DFT results

Compound, Symmetry, Theory, Fractional change in magnetic moment per fractional change in volume, Inverse volume compressibility [GPa]
CoGaAl2, "Cmcm, #63", r²SCAN, 2.71, 116
Sr5Ti4MoO15, "Cmmm, #65", r2SCAN+U, 0.52, 187
Ti2Fe2CoPtAl2, P-4m2, r²SCAN, 5.59, 145
Ti3MnRh4, "P4/mmm, #123", r²SCAN, 0.37, 196
Ni2VS3, P21/m, r2SCAN+rVV10, 3.63, 35.1
Ba8P5Se, "I-4, #82", r2SCAN+rVV10, -1.00, 36.7
Mn5Co8Ga3, R-3m, r²SCAN, 0.78, 173
Ba2CuGa3, "Pmm2, #25", r²SCAN, -0.50, 40.6